## Rb2YGaCl6 (rubidium yttrium gallium chloride) [R-3]
r²SCAN+rVV10 results
in-plane (ab) electron effective mass: 0.96 m_0
effective mass of electrons along the crystallographic c axis: 1.9 m_0

## Sr2V(PO4)3 [C2/c]
r2SCAN results
effective mass of electrons along the crystallographic c axis: 1.2 m_0